Q: What does DFT (r2SCAN) give for an O atom (bonded to 2 In and 1 Ga; 2.90 Å from the defect) at interstitial H (charge +1; as a hydroxyl; nearest metals Ga at 2.3 Å, Ga at 2.4 Å, Ga at 2.7 Å, Ga at 2.8 Å and In at 2.9 Å) in a-In-Ga-O (cation ratio In:Ga = 1:1) (remark: such values missed their lab check; a learned potential made the glass)?
A: The electric quadrupole coupling constant C_Q of the O-17 nucleus is 5.41 MHz and the asymmetry parameter η of the electric field gradient tensor is 0.17.

Q: What does LAK on r2SCAN geometries give for an O atom (bonded to 4 Zn; 3.99 Å from the defect) at interstitial H (charge -1; as a hydroxyl; nearest metals Zn at 2.4 Å, Zn at 2.6 Å, Zn at 2.7 Å, Zn at 2.9 Å and Zn at 3.0 Å) in a-In-Zn-O (cation ratio In:Zn = 1:5) (remark: such values missed their lab check; a learned potential made the glass; it may ionize in a larger cell; metals trap two of the electrons, and in HSE06 such forms are almost never as stable as charge +1)?
A: The electric quadrupole coupling constant C_Q of the O-17 nucleus is -1.76 MHz.

Q: What does HSE06 on r2SCAN geometries give for an O atom (bonded to 3 In and 1 Ga; 3.51 Å from the defect) at interstitial H (charge -1; as a hydroxyl; nearest metals Zn at 2.5 Å, Ga at 2.5 Å, Ga at 2.6 Å, Zn at 2.9 Å and Ga at 3.1 Å) in non-crystalline In–Ga–Zn oxide with [In]:[Ga]:[Zn] = 1:2:1 (remark: such values missed their lab check; a learned potential made the glass; it may ionize in a larger cell; metals trap two of the electrons, and in HSE06 such forms are almost never as stable as charge +1; includes a lasting rearrangement of the glass)?
A: The electric quadrupole coupling constant C_Q of the O-17 nucleus is 3.42 MHz.

Q: What does LAK on r2SCAN geometries give for an O atom (bonded to 2 Ga and 1 Zn; 3.94 Å from the defect) at interstitial H (charge +1; as a hydroxyl; nearest metals Ga at 2.4 Å, Ga at 2.5 Å, Zn at 2.6 Å, Zn at 2.7 Å and Ga at 2.9 Å) in amorphous In-Ga-Zn oxide (In:Ga:Zn = 1:3:6) (remark: such values missed their lab check; a learned potential made the glass)?
A: The electric quadrupole coupling constant C_Q of the O-17 nucleus is 4.79 MHz.

Task: estimate the r2SCAN with semicore states result for an O atom (bonded to 1 In and 2 Ga at 1.87 to 2.12 Å) in non-crystalline In–Ga–Zn oxide with [In]:[Ga]:[Zn] = 1:4:1 (quenched sample no. 6, free of defects) (remark: such values missed their lab check; a learned potential made the glass).
Answer: electric quadrupole coupling constant C_Q of the O-17 nucleus 4.79 MHz

Task: estimate the HSE06 on r2SCAN geometries result for an O atom (bonded to 3 In and 1 Zn; 2.78 Å from the defect) at an O vacancy (charge +2; the missing O was bonded to 2 In and 2 Zn; nearest metals Zn at 2.1 Å, In at 2.4 Å, Zn at 2.5 Å, In at 2.7 Å and In at 3.2 Å) in a-In-Zn-O (cation ratio In:Zn = 2:1) (remark: such values missed their lab check; a learned potential made the glass; the sign means little, as η is near 1).
Answer: electric quadrupole coupling constant C_Q of the O-17 nucleus 2.27 MHz

Q: What does DFT (r2SCAN) give for an O atom (bonded to 3 In and 1 Zn; 3.84 Å from the defect) at an O vacancy (charge +2; the missing O was bonded to 2 In and 2 Zn; nearest metals In at 2.1 Å, Zn at 2.2 Å, In at 2.6 Å, Zn at 2.8 Å and In at 3.4 Å) in amorphous In-Ga-Zn oxide (In:Ga:Zn = 5:1:3) (remark: such values missed their lab check; a learned potential made the glass)?
A: The electric quadrupole coupling constant C_Q of the O-17 nucleus is -2.26 MHz and the asymmetry parameter η of the electric field gradient tensor is 0.64.

Q: What does LAK on r2SCAN geometries give for an O atom (bonded to 2 In and 1 Ga at 1.83 to 2.26 Å) in a-In-Ga-O (cation ratio In:Ga = 1:2) (quenched sample no. 5, free of defects) (remark: such values missed their lab check; a learned potential made the glass)?
A: The electric quadrupole coupling constant C_Q of the O-17 nucleus is 4.95 MHz.

Q: What does LAK on r2SCAN geometries give for an O atom (bonded to 4 In; to 3 In without the defect; 3.58 Å from the defect) at interstitial H (charge -1; as a hydroxyl; nearest metals In at 2.6 Å, In at 2.6 Å, In at 2.9 Å, In at 3.2 Å and In at 3.5 Å) in amorphous In-Ga oxide (In:Ga = 3:1) (remark: such values missed their lab check; a learned potential made the glass; metals trap two of the electrons, and in HSE06 such forms are almost never as stable as charge +1)?
A: The electric quadrupole coupling constant C_Q of the O-17 nucleus is 1.55 MHz.

Q: What does LAK on r2SCAN geometries give for an O atom (bonded to 3 In and 1 Zn; 3.49 Å from the defect) at an O vacancy with one H 4.6 Å away (charge -1; as H on metal; the missing O was bonded to 3 In and 1 Zn; the metals nearest to the vacant site are In at 1.7 Å, In at 2.3 Å, In at 2.5 Å, In at 2.5 Å and Zn at 3.5 Å) in a-In-Zn-O (cation ratio In:Zn = 1:1) (remark: such values missed their lab check; a learned potential made the glass; it may ionize in a larger cell; metals trap two of the electrons, and in HSE06 such forms are almost never as stable as charge +1)?
A: The electric quadrupole coupling constant C_Q of the O-17 nucleus is -2.36 MHz.

Task: estimate the HSE06 on r2SCAN geometries result for an O atom (bonded to 1 Ga and 2 Zn; 3.24 Å from the defect) at an O vacancy holding one H (charge -1; as H on metal; the missing O was bonded to 4 Zn; nearest metals Zn at 1.6 Å, Zn at 1.7 Å, Zn at 1.7 Å, Zn at 2.2 Å and Zn at 3.5 Å) in a-Ga-Zn-O (cation ratio Ga:Zn = 1:5) (remark: such values missed their lab check; a learned potential made the glass; metals trap two of the electrons, and in HSE06 such forms are almost never as stable as charge +1).
Answer: electric quadrupole coupling constant C_Q of the O-17 nucleus 4.97 MHz

Q: What does LAK on r2SCAN geometries give for an O atom (bonded to 3 Ga at 1.84 to 2.04 Å) in amorphous Ga2O3 (defect-free, quenched sample 5) (remark: such values missed their lab check; a learned potential made the glass)?
A: The electric quadrupole coupling constant C_Q of the O-17 nucleus is 5.35 MHz.

Q: What does LAK on r2SCAN geometries give for an O atom (bonded to 1 In, 1 Ga and 2 Zn at 1.87 to 2.16 Å) in non-crystalline In–Ga–Zn oxide with [In]:[Ga]:[Zn] = 3:2:1 (quenched sample no. 4, free of defects) (remark: such values missed their lab check; a learned potential made the glass)?
A: The electric quadrupole coupling constant C_Q of the O-17 nucleus is 2.37 MHz.

Task: estimate the LAK on r2SCAN geometries result for an O atom (bonded to 1 Ga and 3 Zn; 2.93 Å from the defect) at an O vacancy with one H 2.8 Å away (charge -1; as H on metal; the missing O was bonded to 2 Ga and 1 Zn; the metals nearest to the vacant site are Ga at 1.5 Å, Zn at 1.9 Å, Ga at 2.1 Å, Zn at 3.3 Å and Ga at 3.4 Å) in a-Ga-Zn-O (cation ratio Ga:Zn = 1:1) (remark: such values missed their lab check; a learned potential made the glass; metals trap two of the electrons; the sign means little, as η is near 1).
Answer: electric quadrupole coupling constant C_Q of the O-17 nucleus -2.99 MHz

Task: estimate the HSE06 on r2SCAN geometries result for an O atom (bonded to 2 In and 2 Zn; 3.10 Å from the defect) at interstitial H (charge -1; as H on metal; nearest metals Zn at 1.6 Å, In at 2.0 Å, Zn at 2.4 Å, Zn at 2.6 Å and Zn at 3.2 Å) in amorphous In-Ga-Zn oxide (In:Ga:Zn = 5:1:6) (remark: such values missed their lab check; a learned potential made the glass; usually not the lowest form at this charge; includes a lasting rearrangement of the glass).
Answer: electric quadrupole coupling constant C_Q of the O-17 nucleus 2.18 MHz

Q: What does HSE06 on r2SCAN geometries give for an O atom (bonded to 1 In and 3 Zn; 3.59 Å from the defect) at an O vacancy (charge +2; the missing O was bonded to 1 In, 1 Ga and 1 Zn; nearest metals Zn at 2.7 Å, Zn at 2.7 Å, Ga at 2.8 Å, In at 3.1 Å and Ga at 3.6 Å) in amorphous In-Ga-Zn oxide (In:Ga:Zn = 2:1:2) (remark: such values missed their lab check; a learned potential made the glass; includes a lasting rearrangement of the glass)?
A: The electric quadrupole coupling constant C_Q of the O-17 nucleus is -2.14 MHz.

Q: What does LAK on r2SCAN geometries give for an O atom (neighbours Ga at 1.79 Å (which has 4 O), Zn at 1.97 Å (4 O), In at 2.06 Å (5 O); 2.7 Å from the defect) at an O vacancy (charge +2; the missing O was bonded to 2 Ga and 1 Zn; nearest metals Zn at 2.6 Å, Ga at 2.9 Å, Ga at 3.0 Å, Zn at 3.1 Å and Zn at 3.2 Å) in non-crystalline In–Ga–Zn oxide with [In]:[Ga]:[Zn] = 1:1:2 (remark: such values missed their lab check; a learned potential made the glass; includes a lasting rearrangement of the glass)?
A: The electric quadrupole coupling constant C_Q of the O-17 nucleus is 4.27 MHz and the asymmetry parameter η of the electric field gradient tensor is 0.23.

Task: estimate the HSE06 on r2SCAN geometries result for an O atom (bonded to 1 In and 2 Ga; 3.67 Å from the defect) at interstitial H (charge +1; as a hydroxyl; nearest metals Ga at 2.4 Å, In at 2.6 Å, Zn at 2.7 Å, Ga at 2.9 Å and Zn at 3.4 Å) in amorphous InGaZnO4 of low density (5.24 g/cm³) (remark: such values missed their lab check; a learned potential made the glass).
Answer: electric quadrupole coupling constant C_Q of the O-17 nucleus 6.20 MHz

Q: What does HSE06 on r2SCAN geometries give for an O atom (bonded to 3 In and 1 Zn; 3.50 Å from the defect) at interstitial H (charge +1; as a hydroxyl; nearest metals In at 2.6 Å, In at 2.6 Å, In at 2.6 Å, Ga at 2.7 Å and In at 2.8 Å) in non-crystalline In–Ga–Zn oxide with [In]:[Ga]:[Zn] = 3:1:1 (remark: such values missed their lab check; a learned potential made the glass; includes a lasting rearrangement of the glass)?
A: The electric quadrupole coupling constant C_Q of the O-17 nucleus is 2.43 MHz.

Q: What does LAK on r2SCAN geometries give for an O atom (bonded to 1 In and 2 Ga; 2.81 Å from the defect) at an O vacancy holding one H (charge +1; as H on metal; the missing O was bonded to 3 Ga; nearest metals Ga at 1.8 Å, Ga at 1.8 Å, Ga at 3.3 Å, Ga at 3.4 Å and Ga at 3.4 Å) in non-crystalline In–Ga–Zn oxide with [In]:[Ga]:[Zn] = 1:3:2 (remark: such values missed their lab check; a learned potential made the glass)?
A: The electric quadrupole coupling constant C_Q of the O-17 nucleus is 4.85 MHz.

Task: estimate the HSE06 on r2SCAN geometries result for an O atom (bonded to 1 In and 3 Zn; 3.68 Å from the defect) at interstitial H (charge -1; as H on metal; nearest metals Zn at 1.7 Å, Zn at 1.7 Å, Zn at 2.6 Å, Zn at 2.7 Å and Zn at 2.9 Å) in a-In-Zn-O (cation ratio In:Zn = 1:2) (remark: such values missed their lab check; a learned potential made the glass; usually not the lowest form at this charge; includes a lasting rearrangement of the glass).
Answer: electric quadrupole coupling constant C_Q of the O-17 nucleus -1.28 MHz

Q: What does HSE06 on r2SCAN geometries give for an O atom (bonded to 1 Ga and 3 Zn; 3.07 Å from the defect) at an O vacancy holding one H (charge -1; as H on metal; the missing O was bonded to 3 Ga; nearest metals Ga at 1.5 Å, Ga at 1.9 Å, Ga at 2.0 Å, Zn at 2.5 Å and Zn at 3.4 Å) in a-Ga-Zn-O (cation ratio Ga:Zn = 1:2) (remark: such values missed their lab check; a learned potential made the glass; it may ionize in a larger cell; metals trap two of the electrons, and in HSE06 such forms are almost never as stable as charge +1)?
A: The electric quadrupole coupling constant C_Q of the O-17 nucleus is -3.96 MHz.

Task: estimate the LAK on r2SCAN geometries result for an O atom (bonded to 1 In and 2 Ga; 2.99 Å from the defect) at interstitial H (charge -1; as H on metal; nearest metals Ga at 1.7 Å, Zn at 1.7 Å, Ga at 2.5 Å, In at 3.5 Å and In at 3.6 Å) in amorphous In-Ga-Zn oxide (In:Ga:Zn = 2:3:1) (remark: such values missed their lab check; a learned potential made the glass; usually not the lowest form at this charge; includes a lasting rearrangement of the glass; the sign means little, as η is near 1).
Answer: electric quadrupole coupling constant C_Q of the O-17 nucleus 3.93 MHz

Task: estimate the LAK on r2SCAN geometries result for an O atom (bonded to 3 In and 1 Zn; 3.54 Å from the defect) at interstitial H (charge +1; as a hydroxyl; nearest metals In at 2.5 Å, Ga at 2.5 Å, In at 2.6 Å, In at 2.7 Å and Zn at 2.8 Å) in amorphous In-Ga-Zn oxide (In:Ga:Zn = 3:1:2) (remark: such values missed their lab check; a learned potential made the glass).
Answer: electric quadrupole coupling constant C_Q of the O-17 nucleus -2.50 MHz